Calculated properties

lanthanum(III) selenide (La2Se3) (C2/c) was studied in DFT-PBEsol, where its heat of formation equals -1.90 eV per atom. In experiments on La2Se3 (cubic, I-43d), the formation enthalpy is -933 kJ/mol (298 K).